Computed values

HSE06 ΔSCF on r2SCAN+rVV10 geometries run on α-cristobalite SiO2(101) surface with 4.9 single silanol groups per nm², C atom (in C2H6O2Si; bonded to 3 H and O; one of 2 alike) of the adsorbed product of the step O-Si(nPr)(OMe)2* + H → O-Si(OMe)2* + C3H8 (earlier: Si(nPr)(OMe)3 binds at O-H and loses OMe as MeOH), coverage 0.61 per nm² (remark: not checked against measurements; the product may have lower forms) finished: core-level C 1s binding-energy shift (relative to C bonded to 3 H and O in gaseous Si(nPr)(OMe)3, a mean over 3 such atoms) = 0.25 eV
hybrid DFT (HSE06) run on ferroelectric orthorhombic HfO2, Hf-site La adjacent to Hf-site La, charge -1, spin 1/2, about C1 symmetry, nucleus: La with 8 O at 2.21 to 3.02 Å, part of the defect, 4.72 Å from the atom with the most spin (remark: this charge is never the stable one; the defect's images may have set the spin's place; the electron may be partly the host's own; the isotropic part lacks core polarization) finished: A_iso(¹³⁹La) = 28.1 MHz, lanthanum-139 axial hyperfine parameter b (with A∥ = a + 2b) = 16.0 MHz
r2SCAN with semicore states run on Ga2O3 with an amorphous structure, O atom (bonded to 3 Ga at 1.86 to 1.92 Å) (the lower in coupling of 2 such), defect-free, quenched sample 7 (remark: such values missed their lab check; a learned potential made the glass) finished: ¹⁷O quadrupole coupling C_Q (eQV_zz/h) = 6.48 MHz
RPBE on r2SCAN geometries run on β-Si3N4(0001), bare and reconstructed, one impact of a neutral 25 eV N atom, incident along the normal, aimed at a point 0.1 Å from the highest Si atom, on a line that passes 0.10 Å from Si 0.6 Å below the top and 1.66 Å from N at the top, slab at 0 K, at the moment of the greatest force on the projectile (remark: not checked against measurements; one trajectory, not a mean) finished: potential energy referenced to the undisturbed surface and a distant projectile = 17.50 eV
RPBE//r2SCAN+rVV10 run on clean Ge(001)-(2×1) surface, reaction C (adatom) + Ge (top layer) → C (top layer) + Ge (adatom) (an adatom's exchange into the top layer), 2.56 nm² cell (remark: not checked against measurements) finished: forward activation energy, maximum minimum-to-transition-state rise = 0.18 eV
r2SCAN ΔSCF on r2SCAN+rVV10 geometries run on bare TiO2 anatase (101) surface, Al atom (bonded to 3 Cl, and to O of the surface) of intact adsorbed AlCl3, coverage 0.86 per nm² (remark: its lab check passed, but had no case like this; its calibration, in a metal, may not carry over) finished: BE(Al 2p3/2) relative to E_vac of the surface prior to adsorption (single-line experimental calibration) = 80.18 eV
PBEsol on r2SCAN geometries run on added Y atom in a-Ni50Ta50, relaxed from the largest voids, mean over sites (remark: the same calculation in r2SCAN missed its lab check; a learned potential made the glass; other atoms move most in some hops; single hops understate the barrier to diffusion) finished: minimum single-hop barrier = 1.89 eV
LAK on r2SCAN geometries run on amorphous In-Zn-O with In:Zn = 1:5, Zn atom (bonded to 4 O at 1.91 to 2.03 Å) (the highest in coupling of 3 such), defect-free, quenched sample 4 (remark: such values missed their lab check; a learned potential made the glass) finished: QCC C_Q for Zn-67 = 26.4 MHz
hybrid DFT (HSE06) run on wurtzite AlN (P63mc), Hf on Al's site next to S on N's site, charge 0, spin 1, about C3v symmetry, nucleus: S with 3 Al at 2.19 Å and 1 Hf at 2.40 Å, part of the defect, 2.4 Å from the atom with the most spin finished: C_Q(³³S) = 2.62 MHz, quadrupolar asymmetry parameter η_Q = 0.00, spin density integrated over the atom's Voronoi cell = 0.176 electrons, atomic s spin population ρ_s (PAW sphere) = -0.006 electrons, N_p↑ − N_p↓ in the atom's PAW sphere = -0.022 electrons, d contribution to the site's PAW-sphere spin magnetisation = 0.054 electrons
HSE06 (partly with r2SCAN force constants) + T-matrix run on corundum (Al2O3), Al-site Hf, neutral, 1 unpaired electron (remark: not checked against measurements; leaves out scattering by the defect's spin or reorientation; the force constants are rough) finished: lowest resonance frequency in phonon scattering from the phase shifts, including broad resonances = 2.9 THz
DFT (r2SCAN) run on SiC (P63mc), Mg on Si's site at the Si core of the basal 90° Shockley partial, 4H polytype, Burgers vector 1/3⟨1-100⟩, line along ⟨11-20⟩, glide plane (0001), core structure: glide set, with the double-period reconstruction, one defect per 12.3 Å of line (remark: this method missed its lab check in Si) finished: defect–dislocation binding energy at E_F = E_V + 0.48 eV, positive for attraction = 2.92 eV, defect–dislocation binding energy at E_F = E_V + 2.4 eV, positive for attraction = 1.23 eV
RPBE on rescaled r2SCAN geometries run on N1 W2 (I4_1/amd, No. 141), freestanding (100) thin film (t = 0.64 nm), 3 atomic layers (remark: this method missed its lab check on elements' work functions) finished: electron work function = 3.91 eV